Calculations on the reaction Sn* + 4 F* + 4 CH4(g) → Sn vacancy + Sn(CH3)4(g) + 4 HF(g) at a top Sn atom (originally bonded to 5 O and 1 F) on fluorinated rutile SnO2 (110) facet with 9.3 × 10¹⁴ F atoms/cm² (1.29 nm² supercell) with HSE06-D3(BJ)//r²SCAN+rVV10 (remark: r2SCAN+rVV10 missed its lab check on which materials etch; sensitive to the slab's thickness; the last uptake includes an O atom's return to its site) yield an overall ΔE per removed atom of 8.44 eV.